Computed values

When the (100) surface of Ba3LaO4 in I4/mmm (13.4 Å film) is calculated with N12, the work function is 2.15 eV.
We ran DFT (r2SCAN) on LaCoRhPt3 in Imma (remark: not the ground state) and found that its magnetic moment is 0.46 μB/atom.
When LaPd2Al2 in P4/nmm is calculated with rev-vdW-DF2, the density of states within about 0.4 eV of the Fermi level is 0.716 states/eV per atom.
We ran r2SCAN+D4 on a (010)-oriented surface of Ba2SiO4 (barium orthosilicate) in P21/m, no. 11 (slab thickness = 8.5 Å) and found that its electron affinity is 1.39 eV.
When FeRh2Al3 in P4/mmm is calculated with SevenNet-0 (machine-learned potential), the bulk modulus is 156 GPa.
When Sr5Pt2Sn in Fmmm is calculated with hybrid DFT (HSE06), the density of states within about 0.4 eV of the Fermi level is 0.477 states/eV per atom.
We ran DFT (r2SCAN) on intermetallic Hf3Ru2Ni(110) in P4/mmm, no. 123 (slab thickness = 6.8 Å) and found that its mean distance to the nearest neighbour is 2.695 Å, its distance between the film's outermost nuclei is 4.601 Å and its shortest distance between two atoms is 2.599 Å.
When Se-site Cl in Cd2SnS2Se in P3m1, no. 156 (1-in-4 replacement) is calculated with r2SCAN+SOC (remark: doubtful: it includes the strain energy of another functional's geometry), the substitution energy is -0.21 eV.
We ran HISS on intermetallic Nb3Pd2(101) in I4/mmm, no. 139 (slab thickness = 5.5 Å) and found that its work function is 4.26 eV.
We ran PET-OMAD-S (machine-learned potential) on intermetallic ScZrZn2 in P4/mmm, no. 123 and found that its lowest optical phonon at the zone centre (negative if imaginary) is 137.8 cm⁻¹.
We ran SevenNet-l3i5 (machine-learned potential) on Zr2Ir2Al3Ga in Cm and found that its volume is 17.1 Å³/atom.
When the barium strontium ruthenium oxide Ba2SrRuO6 in R-3, no. 148 is calculated with r2SCAN+rVV10 (remark: not the ground state), the density of states within about 0.4 eV of the Fermi level is 0.349 states/eV per atom, the spin polarisation near the Fermi level is 98.46 % and the largest spin moment on one atom is 1.222 μB.
When Ga6AlPAs6 in R3m is calculated with r2SCAN+D3(BJ), the calculated widest gap near the Fermi level is 1.300 eV and the calculated gap between filled and empty levels is 1.300 eV.
We ran HSE06+D3 on a 2D form of TlOCl (thallium oxychloride) in Pmmn, no. 59 (N = 2 layers) and found that its calculated smallest direct gap is 2.506 eV.
We ran hybrid DFT (HSE06) on vanadium-site Au in α-vanadia in Pmmn, no. 59 (1-in-8 replacement) (remark: doubtful) and found that its calculated widest gap near the Fermi level is 0.972 eV. In experiments on undoped V2O5 (Pmmn), the band gap is 2.1 eV.
When a neutral N interstitial in Mg3Y3PdCuGa in P3 (27-atom cell) is calculated with DFT (PBEsol), the density of states within about 0.4 eV of the Fermi level is 0.676 states/eV per atom.